Computed values

DFT (r2SCAN) predicts that KY4Th3As6Te2 [R-3m, rhombohedral] has a density of 6.65 g/cm³.
r2SCAN+rVV10 gives Zn3In2F8 [C2/m] a density of 4.48 g/cm³, a formation energy with respect to competing phases of 62 meV/atom and a cohesive energy of 3.68 eV per atom.
DFT (r2SCAN) predicts that BaGdO2F [Imma, orthorhombic] has a density of 6.55 g/cm³, a formation energy with respect to competing phases of 98 meV/atom and a cohesive energy of 6.12 eV per atom.
DFT (r2SCAN) predicts that Ru2ZrAl [P4/mmm, tetragonal] has a density of 8.70 g/cm³, a cohesive energy of 6.21 eV per atom and a DOS at the Fermi level of 0.509 per eV per atom.
DFT (r2SCAN) gives Sc8ON7 [Fm-3m, cubic] a density of 4.35 g/cm³, a cohesive energy of 6.65 eV per atom and a DOS at the Fermi level of 0.116 per eV per atom.
DFT (r2SCAN) gives Ba3Au2Se2 [P-3m1, trigonal] a density of 6.59 g/cm³, a formation energy with respect to competing phases of 138 meV/atom and a cohesive energy of 4.14 eV per atom.
DFT (PBEsol) predicts that BaPdZn [P6_3/mmc, hexagonal] has a density of 6.71 g/cm³, a formation energy with respect to competing phases of 8 meV/atom and a DOS at the Fermi level of 0.48 per eV per atom.
r2SCAN+rVV10 gives Bi2CdS4 [Fd-3m, cubic] a density of 5.87 g/cm³, a formation energy with respect to competing phases of 41 meV/atom and a cohesive energy of 3.16 eV per atom.